formula; space group; functional; E_f [eV per atom]
Be2AlPN4; I-4; HSE06; -1.19
Sr₂HfO₄; Pbam, no. 55; r²SCAN; -3.41